At the PBE level, IrCu in Pmmn, orthorhombic (remark: doubtful: it includes the strain energy of another functional's geometry) shows a formation energy of 0.13 eV atom⁻¹.
In the lab, TiO2 (rutile, P42/mnm) shows a formation enthalpy of -945 kJ/mol, or -3.26 eV/atom (298.15 K). At the LDA level, columbite TiO2 (remark: doubtful: it includes the strain energy of another functional's geometry) shows a formation energy of -3.40 eV atom⁻¹.